First-principles data

In3GaP4 [P-43m], Si on Ga's site
functional: r2SCAN with HSE06 band edges
(+1/0) CTL above the VBM: 1.56 eV
(+1/0) CTL below the CBM: 0.01 eV

KBiP2S7 [P21/c], (100) surface, ending in S over S and BiS
functional: r2SCAN+rVV10
E − E_VBM of occupied surface states: 0.19 eV
E_CBM − E_SS (lowest unoccupied surface state): 0.15 eV
isotropic surface stress f (tensile positive): 0.2 N/m

tetragonal ZrO2, neutral zirconium monovacancy, under zirconium-rich conditions
functional: r2SCAN meta-GGA
energy of formation: 15.11 eV

Ca2VO4Cl [Pbcm], V vacancy, in the growth that favours it most
functional: r2SCAN with HSE06 band edges
remark: further charges may be stable
E_form at the VBM (q = +2): 1.36 eV
E_form at the VBM (q = +1): 2.76 eV
E_form at the VBM (q = 0): 4.79 eV
E_form at the VBM (q = -1): 7.70 eV
E_form at the VBM (q = -2): 10.97 eV
E_form at the VBM (q = -3): 14.72 eV

Y2RuZn [P4/mmm], (100) surface, ending in half a plane of Y over RuZn
functional: r2SCAN meta-GGA
displacement of surface yttrium atoms away from the middle of the slab: -0.27 Å

SrTiO3 [R-3c], europium on the strontium site
functional: r2SCAN with HSE06 band edges
remark: By its imaginary polar vibration the perfect crystal would distort at 0 K, and these numbers are for the undistorted form
no-phonon line energy for hole trapping by the defect in charge state 0: 2.21 eV
reorganisation energy λ for hole capture by a centre of charge 0: 0.55 eV
⟨ħω⟩ (h⁺ capture, initial q = 0): 59 meV
lower-bound estimate of the Huang–Rhys parameter S for hole trapping in charge state 0: 9.4
classical barrier height E_b for nonradiative h⁺ capture at q = 0: 1.24 eV
PL peak position for radiative hole capture by the 0 charge state: 1.65 eV

Na2Se2(0001) [P63/mmc], terminated by half a layer of Na over Se, from the bulk band edges
functional: r2SCAN+rVV10
valence band maximum below the vacuum level: 3.57 eV

Bi2O2Se [C2/c], self-trapped electron polaron
functional: r2SCAN+rVV10
remark: no self-trapped carrier was found
polaron self-trapping energy: 0.00 eV

BaCaZn2Ge2(10-11) [P-3m1], terminated by Ca over Zn
functional: r2SCAN meta-GGA
work function φ: 2.63 eV

Ba2ScSbO6 [Fm-3m], barium monovacancy
functional: r2SCAN with HSE06 band edges
remark: further charges may be stable
zero-phonon energy for electron capture at a centre of charge -1: 4.59 eV
structural relaxation energy after a defect of charge -1 captures an electron: 0.90 eV
average vibrational quantum for electron capture by a centre of charge -1: 55 meV
lower bound to the Huang-Rhys S factor for electron capture at a centre in charge state -1: 16.4
classical electron capture barrier ΔE_b (initial charge -1): 3.79 eV
peak photon energy emitted if electron capture by the -1 charge state is radiative: 3.69 eV

Rh0.375Sn0.625S [Pnma], chemically disordered alloy
functional: r2SCAN+rVV10
average Sn–Sn nearest-neighbor distance: 3.07 Å
⟨d_NN(Sn–Rh)⟩: 2.70 Å
⟨d_NN(Sn–S)⟩: 2.66 Å
average Rh–Rh nearest-neighbor distance: 3.02 Å
⟨d_NN(Rh–S)⟩: 2.39 Å

BiTaO4 [Pnc2], (100) surface, ending in half a plane of Bi over O, from the bulk band edges
functional: r2SCAN meta-GGA
electron affinity: 1.50 eV

CrFe6Ge [P4/mmm], (101) surface, ending in 2 Fe over 2 Fe and 2 Fe and, on the other side, ending in CrGe over 2 Fe
functional: r2SCAN meta-GGA
average surface energy: 2.19 J/m²
tensile surface stress averaged over both faces and all in-plane directions: 1.7 N/m

Y3Au2Al(100) [P4/mmm], terminated by half a layer of Au2Al over 3 Y
functional: r2SCAN meta-GGA
displacement of surface gold atoms away from the middle of the slab: -0.16 Å
displacement of surface aluminum atoms away from the middle of the slab: -0.40 Å

ordered Mg0.5Cd0.5O [Cm], lithium on the magnesium site, 2a site at (0, 0, 0)
functional: r2SCAN with HSE06 band edges
no. of unpaired e⁻ (charge +1): 0.00
no. of unpaired e⁻ (charge 0): 1
no. of unpaired e⁻ (charge -1): 0.00

Ti5MoN6 [C2/m], Ta in dilute solid solution
functional: r2SCAN meta-GGA
remark: it replaces Mo; with a chemical potential of 0.0 eV for the replaced atom
solution enthalpy referenced to the pure solute element: -1.61 eV

Sr4Ta2O9 [P63/m], interstitial Sr
functional: r2SCAN with HSE06 band edges
remark: further charges may be stable
PL band width W(300 K) for hole capture by the +1 state: 0.68 eV

ferroelectric orthorhombic HfO2, fluorine on the oxygen site paired with a hafnium monovacancy
functional: HSE06 hybrid DFT
remark: F_O–v_Hf can rearrange into a lower defect; v_Hf(-4) may not be converged; v_Hf can rearrange into a lower defect
binding energy of the complex ((F_O–V_Hf) (q = -3) from F_O (q = +1) + V_Hf (q = -4), positive means attraction): 1.72 eV

Sr6Mg2N(110) [Fm-3m], terminated by 2 Sr over Sr2Mg2N
functional: r2SCAN meta-GGA
work function φ: 2.83 eV

KCuS [Pnma], Mg on Cu's site, in the growth that favours it most
functional: r2SCAN+rVV10 with HSE06 band edges
E_form at the VBM (q = +1): 1.05 eV
E_form at the VBM (q = 0): 2.94 eV
E_form at the VBM (q = -1): 5.93 eV

K2NaNiF6(110) [I4/mmm], terminated by NaNiF4 over F and, on the other side, terminated by F over 2 K
functional: r2SCAN+U
average surface energy: 0.45 J/m²
tensile surface stress averaged over both faces and all in-plane directions: 0.6 N/m

Ag2B2Se3S(001) [C2], terminated by Se over B, from the bulk band edges
functional: HSE06 hybrid DFT
valence band maximum below the vacuum level: 6.05 eV

RuSi0.233Zr0.767 [Pm-3m], random alloy
functional: r2SCAN meta-GGA
mixing enthalpy ΔH_mix: 22.3 meV per atom
solid-solution interaction parameter W: 0.250 eV per shared site
ρ: 9.12 g/cc
relative volume of mixing ΔV_mix/V_Vegard: 0.7 %

ordered Mg0.2Zn0.8O [P3m1], chlorine on the oxygen site, 1b position, fractional coordinates 1/3, 2/3, 0.82
functional: r2SCAN with HSE06 band edges
(+1/0) CTL above the VBM: 2.67 eV
(+1/0) CTL below the CBM: 0.05 eV

MgHg3S4 [P-43m], S on Hg's site, in the growth that favours it most
functional: r2SCAN+rVV10 with HSE06 band edges
defect formation energy E^f for a mid-gap Fermi level: 1.76 eV

CeHf3O8(010) [P-1], terminated by O over O and O
functional: r2SCAN meta-GGA
E − E_VBM of occupied surface states: 0.24 eV
E_CBM − E_SS (lowest unoccupied surface state): 0.28 eV
isotropic surface stress f (tensile positive): 3.1 N/m

Ba2TiSe4(10-1) [P21/m], terminated by Ba over Se, from the bulk band edges
functional: r2SCAN+rVV10
valence band maximum below the vacuum level: 4.51 eV

Cu2Zn0.75Fe0.25SiS4 [Pmn21], chemically disordered alloy
functional: r2SCAN meta-GGA
V/N: 17.9 Å³ per atom

ZnAl4O7 [C2/c], (100) surface, ending in half a plane of ZnO over AlO2
functional: r2SCAN meta-GGA
calculated band gap energy at the crystal face: 3.46 eV

HgBeSe2 [I-42d], europium on the mercury site, at the chemical potential limit most favorable to the defect
functional: r2SCAN with HSE06 band edges
defect formation energy E^f for a mid-gap Fermi level: 1.15 eV

Ti8GaC4(110) [I4/m], terminated by Ga over Ti and, on the other side, terminated by Ti over C, Ti and Ti
functional: r2SCAN meta-GGA
average surface energy: 2.29 J/m²
tensile surface stress averaged over both faces and all in-plane directions: 0.9 N/m

CuAuSe4 [P21/m], As on Se's site, site 2e at 0.57 0.25 0.63, in the growth that favours it most
functional: r2SCAN with HSE06 band edges
E_form at the VBM (q = 0): 1.03 eV
E_form at the VBM (q = -1): 1.16 eV